First-principles data

Crystal, Space group, Theory, Softest optical mode frequency at q = 0 (negative if unstable) [cm^-1]
Zn₂Ni₃In, "R-3m, No. 166", PBEsol, -53.38